HSE06+D3 gives W2Ba2N5 (C2/m, no. 12) a maximum local magnetic moment of 0.11 μ_B and a magnetization of 0.00 T.
DFT-r2SCAN gives Y4AlSe2 (R-3m) (remark: the magnetic order is undecided) a maximum local magnetic moment of 0.24 μ_B, a magnetization of 0.00 T, an abs((N_↑ − N_↓)/(N_↑ + N_↓)) at EF of 0.00 % and an energy gain of the FM state over the most stable alternative spin configuration of 0.0 meV per magnetic atom.